Computed values

Within r2SCAN meta-GGA, Al on In's site next to N on O's site in bixbyite In2O3 (Ia-3) (charge +2, C1 symmetry, local vibrational mode: the 3rd highest of 3 found about its light atoms, in a phonon gap) is found to have a share of the mode's kinetic energy (on the defect's Al) of 0.16, a share of the mode's kinetic energy (on a nearby In, the higher in share of 2 such) of 0.11, a share of the mode's kinetic energy (on the defect's N) of 0.09, a share of the mode's kinetic energy (on an O 1.85 Å from the defect's Al) of 0.08, a share of the mode's kinetic energy (on a nearby In, the lower in share of 2 such) of 0.07 and a share of the mode's kinetic energy (on an O 1.93 Å from the defect's Al) of 0.04.
Within PBEsol + harmonic transition-state theory on rescaled r2SCAN geometries and vibrations, chlorine diffusing interstitially in Ti<sub>2</sub>N (dititanium nitride) (P4<sub>2</sub>/mnm) (Cl on the N site with that atom kicked out in the ground state, along the fastest diffusion direction, [001]) (remark: not checked against measurements; the lowest interstitial has a host atom off its site, which may take a high barrier to reach; in the undisturbed crystal it would dissolve less, bind to vacancies more strongly and perhaps move faster; one saddle of the network is mostly a move of host atoms, with an assumed prefactor; reaching this path from the most stable site may cost more) is found to have a log10 of the diffusivity in m²/s (100 °C) of -12.0, a log10 of the diffusivity in m²/s (400 °C) of -9.9, a log10 of the diffusivity in m²/s (800 °C) of -8.9, an activation energy of diffusion (Arrhenius slope at 400 °C) of 0.35 eV and a log10 of the diffusion prefactor D0 in m²/s (400 °C) of -7.3.
Within LAK on r2SCAN geometries, an O atom (bonded to 3 In and 1 Zn at 1.92 to 2.29 Å) in non-crystalline In-Zn oxide of metal composition In:Zn = 2:1 (no defects, quench #4) (remark: such values missed their lab check; a learned potential made the glass) is found to have a quadrupole coupling C_Q of ¹⁷O of 3.29 MHz.
the aqueous cleavage of the Si-Si bond of Si(OH)3-Si(OH)3 (a cluster model of silicon) by OH⁻ (3 further explicit waters, etchant at 1 mol/L, associative path) was studied in r2SCAN-D4/SMD//B3LYP-D4 (remark: this method missed its lab check; B3LYP-D4 and ωB97M-V disagree, so the saddle may be misplaced), where its Gibbs energy barrier at 25 °C (largest rise from the reactants or any minimum reached first) equals 64.6 kJ/mol and its log10 of the Eyring rate per bond in s⁻¹ (25 °C, 1 mol/L of etchant) equals 1.5.